- Ca3MgO4 (space group Cmmm): DFT-r2SCAN electronic contribution to the dielectric constant 3.48, ε_0 − ε_∞ 14.2, optical refractive index 1.87, refractive index anisotropy (Δn) 0.003, sub-gap reflectivity R 0.091, α_el 11.0 Å³ per formula unit
- SrCoF4 (space group I41/a): r2SCAN+U and HSE06 electronic contribution to the dielectric constant 2.20, ε_0 − ε_∞ 9.08, optical refractive index 1.48, refractive index anisotropy (Δn) 0.002, sub-gap reflectivity R 0.038, α_el 5.87 Å³ per formula unit [expt.: SrCoF4 (phase not stated): refractive index 1.492 (at 589 nm, middle principal value)]
- Sc2O2Te (space group I4/mmm, No. 139): DFT-HSE06 electronic contribution to the dielectric constant 7.84, optical refractive index 2.80, refractive index anisotropy (Δn) 0.438, sub-gap reflectivity R 0.224, α_el 13.5 Å³ per formula unit
- GdS2 (space group P21/c, No. 14): DFT-HSE06 electronic contribution to the dielectric constant 7.88, optical refractive index 2.81, refractive index anisotropy (Δn) 0.355, sub-gap reflectivity R 0.225, α_el 10.3 Å³ per formula unit